Simulation summary

With MS1, we obtain for Al₂PtCo in P4/mmm, #123 (remark: doubtful: the cell and its end members may not have kept one structure) a ΔE_mix vs. Pm-3m CoAl and Pm-3m PtAl of -0.375 meV/atom.